1. rhombohedral LiNbS<sub>3</sub>(11-20) surface in R3c, 12.6 Å film: DFT-LDA EA 5.33 eV
2. Janus SnSSe, nanosheet, 5 layers: r2SCAN+rVV10 (remark: doubtful) EA 6.20 eV
3. Cs2I6Pd (100) in #139, 4.4 Å film: HSE06@PBE EA 4.63 eV
4. rhombohedral GaAsP<sub>2</sub>Se<sub>6</sub> in R3, nanosheet, 2 layers: PBE+rVV10L EA 4.41 eV
5. In<sub>5</sub>GaSe<sub>6</sub>, nanosheet: revPBE (remark: doubtful) EA 3.97 eV
6. tetragonal ordered InP<sub>0.8</sub>As<sub>0.2</sub>(100) surface in I-4m2, 4.2 Å film: revPBE+D3(BJ) EA 3.48 eV
7. monoclinic ordered MoS<sub>1.5</sub>Se<sub>0.5</sub> in C2/m, nanosheet, 2 layers: rev-vdW-DF2 EA 4.65 eV
8. Ge2TeSe, sheet: HSE03 EA 3.30 eV
9. monoclinic BeCd<sub>4</sub>Se<sub>2</sub>Te<sub>3</sub>(010) surface in Cm, 4.3 Å film: r2SCAN meta-GGA EA 3.33 eV
10. monoclinic ordered Cd<sub>0.5</sub>Zn<sub>0.5</sub>Br<sub>2</sub> in C2/m, nanosheet, 1 layer: HSE06@PBE EA 3.39 eV
11. zinc-blende Si<sub>0.5</sub>Ge<sub>0.5</sub>(110) surface, 7.9 Å film, hydrogen-capped: HSE06 hybrid DFT EA 3.09 eV
12. rhombohedral ordered Cd<sub>0.5</sub>Hg<sub>0.5</sub>S<sub>0.5</sub>Se<sub>0.5</sub>(11-20) surface in R3m, 6.5 Å film: DFT (PBE) EA 4.45 eV
13. tetragonal Ga<sub>3</sub>AsSb<sub>2</sub>(100) surface in I-4m2, 4.2 Å film: r2SCAN+D4 EA 4.01 eV
14. rutile GeO2 in P42/mnm, (001) surface, 7.2 Å film: HSE06@PBE EA 6.13 eV
15. CsCl-type cesium bromide(110) surface in Pm-3m, 9.0 Å film: LDA+SOC EA 1.67 eV
16. monoclinic Ge<sub>6</sub>Si(001) surface in C2/m, 9.2 Å film, hydrogen-capped: PBE0@PBE EA 3.05 eV